Computed values

Within HSE, NiCu3Fr2F10 (#2) is found to have a calculated minimum vertical gap between the valence and conduction bands of 4.44 eV and a calculated band gap in the presence of spin-orbit coupling of 4.28 eV.
Experimentally, In2Te3 (F-43m) has a smallest direct gap of 1.14 eV (298 K) and a band gap of 1.0 eV (298 K). In2Te3 (#169) was studied in HSE, where its calculated minimum vertical gap between the valence and conduction bands equals 1.58 eV, its calculated band gap in the presence of spin-orbit coupling equals 1.32 eV and its calculated SOC-corrected minimum direct gap equals 1.35 eV.
HfCs2Se3 (#63) was studied in HSE, where its calculated minimum vertical gap between the valence and conduction bands equals 2.37 eV, its calculated band gap in the presence of spin-orbit coupling equals 2.34 eV and its calculated SOC-corrected minimum direct gap equals 2.34 eV.
Within HSE, NbAu3Te4 (#215) is found to have a calculated minimum vertical gap between the valence and conduction bands of 1.77 eV, a calculated band gap in the presence of spin-orbit coupling of 1.46 eV and a calculated SOC-corrected minimum direct gap of 1.75 eV.